Simulation summary

Ho1 Rh4 Si2 (space group Pnma, #62) by r²SCAN (remark: 4f moments left out) → magnetic moment 0.0 μ_B/atom
Rh5 Si3 (space group Pbam, #55) by r²SCAN → shear modulus of elasticity 82 GPa, Young's modulus 217 GPa
F9 Ni2 Pb1 (space group P321, #150) by r²SCAN → magnetic moment 0.0 μ_B/atom
Hf5 N4 (space group I4/m, #87) by r²SCAN → theoretical density 13.64 g/cm^3, E_hull (compound itself excluded from the hull) 42 meV atom⁻¹, atomisation energy per atom 7.43 eV/atom, total density of states (TDOS) at E_F 0.46 per eV per atom
Pr2Ni3Ga (space group R-3m) by r²SCAN (remark: 4f levels left out) → calculated E_g 0.0 eV
Ca4Mg3H14 (space group P-62m), (11-20) surface by r²SCAN → surface energy σ 0.7 J/m²
In1 Nb6 Te8 (space group P-6, #174) by r²SCAN → magnetic moment 0.0 μ_B/atom
kesterite Cu2BeSnSe4 by r2SCAN+rVV10 → magnetic moment 0.0 μ_B/atom
N5 Ta4 (space group I4/m, #87), point defect O_i by r²SCAN → E_bind (single O interstitial) -0.54 eV, lattice volume expansion due to a single oxygen interstitial 8.4 Å3, ΔM_tot of the cell on adding one O atom 0.00 μB
B2 LiPd, (210) surface by GGA-PBEsol → surface energy σ 1.3 J/m²
HfMoN2 (space group Pnma) by r²SCAN → shear modulus of elasticity 174 GPa, Young's modulus 439 GPa
Sc2InSn3 (space group I41/amd) by r²SCAN → volume per atom 23 Å³/atom
Ge1 Sc1 V1 (space group I4/mmm, #139) by r2SCAN+rVV10 → bulk modulus K 99 GPa
Be2 Ge1 N4 Si1 (space group Pc, #7) by the study of doping limits (r2SCAN+rVV10, against HSE06's band edges) → lowest Fermi level attainable by p-type doping, referenced to the VBM 1.35 eV, n-type doping limit below the conduction band minimum 2.69 eV
In1 Pd1 Sr1 (space group Pnma, #62) by r2SCAN+rVV10 → volume per atom 24 Å³/atom
Ce2 Nd2 O7 (space group Cmcm, #63) by r²SCAN → E_f -3.6 eV/atom
Sr3SiO5 (space group I4/mcm), (112) surface by r²SCAN (remark: on (112), C next to Sr, H to O and Sr) → energy barrier for CH4 dissociation from the molecularly adsorbed state (r²SCAN) 0.37 eV, activation barrier E_a for dissociative adsorption of CH4(g) calculated with the r2SCAN functional 0.16 eV, transition-state (TS) energy for CH4 splitting at the r2SCAN level 0.16 eV
Cu1 Li1 Sb1 (space group F-43m, #216), (111) surface by the study of adsorption in HSE06+D4 (starting from r2SCAN's structures) (remark: on one of two sides that nearly tie) → E_ads(H) from HSE06+D4 -0.32 eV
H4 Ni3 O5 (space group P-3m1, #164) by r2SCAN+U+rVV10 → bulk modulus K 81 GPa
Cs1 Cu1 S4 (space group P212121, #19), (001) surface by r²SCAN → surface energy σ 0.1 J/m²
Se1 Te1 Zn2 (space group P-4m2, #115), point defect Co_i by r2SCAN+rVV10 (remark: may include the filling of a band) → E_bind (single Co interstitial) -2.87 eV
Au16 Sc1 Y15 (space group Fm-3m, #225), (331) surface by GGA-PBEsol → surface energy σ 1.2 J/m²
β-zirconium by r²SCAN → E_f 0.1 eV/atom
In5 Mg3 (space group Cmmm, #65), (221) surface, slab: large by r²SCAN → r2SCAN-calculated adsorption energy E_ads for OH -1.58 eV, r2SCAN-calculated adsorption energy E_ads for OOH 2.82 eV, E_ads(OH) − E_ads(OOH) (r2SCAN) -4.407 eV
Ta5 W4 (space group I4/mmm, #139), (110) surface by r²SCAN → surface energy σ 3.0 J/m²
Ag4 Cd1 Pm1 (space group F-43m, #216) by r²SCAN → shear modulus of elasticity 34 GPa, Young's modulus 91 GPa
Fe1 Ni1 Si1 (space group Pnma, #62) by r²SCAN → shear modulus of elasticity 85 GPa, Young's modulus 219 GPa
Rb2 S1 Se2 (space group Cmc21, #36), (221) surface by r2SCAN+rVV10 → surface energy σ 0.3 J/m²
FGT (Fe3GeTe2) (space group P63/mmc, #194) by r2SCAN+rVV10 → theoretical density 7.04 g/cm^3, E_hull (compound itself excluded from the hull) 20 meV atom⁻¹, atomisation energy per atom 4.04 eV/atom, total density of states (TDOS) at E_F 0.38 per eV per atom [experimental value: density 7.3 g/cm³ (hexagonal, calculated from X-ray cell)]
C3 Fe1 O3 S1 (space group P-1, #2), (001) surface by r²SCAN (remark: on (001), next to S) → activation barrier E_a for dissociative adsorption of H2(g) calculated with the r2SCAN functional 1.354 eV, r2SCAN dissociative adsorption energy of H2 (adjacent fragments) -0.46 eV, transition-state (TS) energy for H2 splitting at the r2SCAN level 1.35 eV
Ga1 Ta2 (space group I4/mcm, #140), (112) surface by r²SCAN → H adsorption energy (r2SCAN) -1.05 eV
MnRuAs4 (space group P21212) by r²SCAN → E_f -0.4 eV/atom